According to ωB97M-V/SMD//B3LYP-D4, the acid hydrolysis of the Si–Cl bond in Si(SiH3)3–Cl (a cluster model of halogen-etched silicon) by H3O⁺ in aqueous solution (6 further explicit waters, etchant at 1 mol/L, direct path with no adduct) (remark: this method missed its lab check; the change with temperature is unreliable; probably too high, as the hydronium must stay beside the bond) has a Gibbs energy barrier at 80 °C (largest rise from the reactants or any minimum reached first) of 58.0 kJ/mol, a log10 of the Eyring rate per bond in s⁻¹ (80 °C, 1 mol/L of etchant) of 4.3, a Gibbs energy barrier at 160 °C (largest rise from the reactants or any minimum reached first) of 73.4 kJ/mol and a log10 of the Eyring rate per bond in s⁻¹ (160 °C, 1 mol/L of etchant) of 4.1.

According to RPBE on r2SCAN geometries, rhenium replacing silicon (Re_Si) in TaSi2 [P6222] (rich limits set by the pure elements or spontaneous vacancies, ignoring other compounds) (remark: not checked against measurements) has a solution energy (Ta-rich, Re from bulk Re) of 1.49 eV and a solution energy (Si-rich, Re from bulk Re) of 2.16 eV.

According to RPBE, a single Bi adatom at an A step (with a square microfacet) of Au(111) (remark: the same calculation in r2SCAN+rVV10 missed its lab check on barriers) has a hopping barrier on the upper terrace of 0.119 eV, a hopping barrier along the step's foot of 0.481 eV, a barrier for descending the step by a hop, from its upper edge of 0.421 eV, a Ehrlich-Schwoebel barrier by a hop (descent saddle less terrace saddle) of 0.103 eV, a barrier for descending the step by exchange, from its upper edge of 0.052 eV and a Ehrlich-Schwoebel barrier by exchange (descent saddle less terrace saddle) of -0.266 eV.

According to PBEsol, the band of the symmetric W-F stretch of F bonded to W (one mode per cell) at the reacting site after the step O-H* + WF6 → O-WF5* + HF on hydroxylated monoclinic HfO2(-111) slab carrying 2.3 bridging and 2.3 terminal OH groups per square nanometer (1.3 nm² cell) (remark: other bonds also changed, which the equation doesn't show; the product may have lower forms) has a mean length of the stretching bonds of 1.852 Å.

According to HSE06 on r2SCAN geometries, a Ga atom (bonded to 4 O; 4.00 Å from the defect) at an O vacancy holding one H (charge +1; as H on metal; the missing O was bonded to 2 In and 2 Ga; nearest metals Ga at 1.9 Å, Ga at 2.2 Å, In at 2.4 Å, In at 2.4 Å and Zn at 3.5 Å) in amorphous 2:3:1 indium-gallium-zinc oxide (remark: such values missed their lab check; a learned potential made the glass) has a quadrupole coupling C_Q of ⁷¹Ga of 17.5 MHz.

At the PBEsol ΔSCF on r2SCAN+rVV10 geometries level, a surface Ta atom (bonded to H and 10 Ta, and to Si of the adsorbate; level with the adsorbate-free surface's top heavy atom) beside reacted SiH2I2 (split into SiH (on Ta), H (on Ta) and 2 × I (on Ta)) on clean (110) surface of tantalum (coverage 0.81 per nm²) (remark: its lab check passed, but had no case like this; other products may be lower) shows a core-level Ta 4f7/2 binding energy (from the Fermi level, calibrated to one measured line) of 21.76 eV and a core-level Ta 4f7/2 binding-energy shift (relative to the substrate's own line) of 0.20 eV.

At the r2SCAN level, molybdenum replacing indium next to an indium monovacancy (Mo_In–V_In) in bixbyite In2O3 (on the In site with 6 O neighbours at a mean 2.19 Å and the In site with 6 O neighbours at a mean 2.19 Å, net spin 0 μB at charge +2 and 1 μB at charge +1, in a metastable form at charge +1) (remark: one charge is never the lowest (negative U); from an extrapolated curve; such barriers missed their lab check, and real ones can be far lower) shows a classical capture barrier from the configuration-coordinate curves (electron capture at charge +2) of 0.15 eV and a Marcus capture barrier (electron capture at charge +2) of 0.14 eV.

At the PW6B95-D3(BJ)//ωB97X-D3(BJ) level, the reactant complex of the gas-phase abstraction Ir(Me-amd)(CO)2 + Cl → Ir(CH3NC(CH3)NCH2)(CO)2 + HCl (doublet; Me-amd: N,N'-dimethylacetamidinate) (remark: not checked against measurements) shows an enthalpy at 298 K relative to the separated reactants of -177.1 kJ/mol.

At the r2SCAN level, an O atom (bonded to 2 Ga and 2 Zn; 3.82 Å from the defect) at interstitial H (charge -1; as a hydroxyl; nearest metals Zn at 2.2 Å, Zn at 2.5 Å, Ga at 2.7 Å, Ga at 2.8 Å and Ga at 3.0 Å) in amorphous GaZnO_x (Ga/Zn = 1/1) (remark: such values missed their lab check; a learned potential made the glass; metals trap two of the electrons) shows a quadrupole coupling C_Q of ¹⁷O of 3.44 MHz and a field-gradient asymmetry η of 0.61.

According to r2SCAN on HSE06 geometries, Si on Al's site next to Zr on Al's site in α-Al2O3 [R-3c] (charge +1, spin 1/2, about C1 symmetry, nucleus: Al with 6 O at 1.83 to 2.03 Å, 3.53 Å from the atom with the most spin) (remark: this charge is never the stable one) has a quadrupole coupling eQVzz/h of ²⁷Al of -6.95 MHz and a net spin on the atom (in its Voronoi cell) of 0.005 electrons.

According to DD-r2SCAN, boron replacing beryllium (B_Be) in alpha-BeO (net spin 0 μB at charge +1 and 1 μB at charge 0) (remark: one charge is never the lowest (negative U); one vibration describes it poorly; from an extrapolated curve; such values missed their lab check) has a Huang Rhys factor (charge 0, from the geometry of charge +1) of 51.

According to r2SCAN, a vacancy of Sb next to interstitial H in zinc-blende GaSb [F-43m] (charge 0, Cs symmetry, local vibrational mode: the 3rd highest of 3, a bend or wag of H across its bond to Ga) has an isotope shift of the harmonic wavenumber (D in place of the defect's H) of -135.7 cm-1 and a harmonic H/D wavenumber ratio (D in place of the defect's H) of 1.397.

According to HSE06 on r2SCAN geometries, an extra Sr atom in amorphous Si2N2O (Fermi level at mid-gap) (remark: not checked against measurements; a learned potential made the glass; no lower charge was tried; the guest binds to a flaw of the glass in some cells) has a most stable charge state of 2 e.

According to binary-encounter-Bethe (BEB) theory on G0W0 levels//ωB97X-D3(BJ), gaseous MoCl5(NHtBu) (name: (tert-butylamido)pentachloromolybdenum) (remark: not checked against measurements) has a total electron-impact ionization cross section at 100 eV of 35.2 Å², a total electron-impact ionization cross section at 200 eV of 27.4 Å², a total electron-impact ionization cross section at 500 eV of 15.8 Å² and a total electron-impact ionization cross section at 1000 eV of 9.52 Å².

According to optB88-vdW on rev-vdW-DF2 geometries, an ordered monolayer of the aminosilane C6H17NSi (O-H* + R-SiMe2(NMe2) → O-SiMe2R* + HNMe2, R = ethyl) on OH-saturated 4H-SiC(0001), each outermost Si carrying one OH (3.05 molecules per nm², 1 per cell) (remark: not checked against measurements; on the hexagonally stacked one of this polytype's two terraces) has a reaction energy per molecule (from the uncoated surface and the gas, negative if favourable) of -0.65 eV.

According to HSE06, gold replacing aluminum (Au_Al) in wurtzite AlN (charge +2, spin 1, about C3v symmetry, nucleus: Au with 4 N at 2.07 to 2.10 Å, part of the defect, 2.09 Å from the atom with the most spin) (remark: transition-metal guests' couplings missed their lab check; the orbital term is left out, and may be large) has a principal ¹⁹⁷Au hyperfine value (smallest in size) of -85.1 MHz, a principal ¹⁹⁷Au hyperfine value (middle in size) of -85.1 MHz, a principal ¹⁹⁷Au hyperfine value (largest in size) of -129 MHz and a core-polarization part of the isotropic ¹⁹⁷Au hyperfine coupling of -26.1 MHz.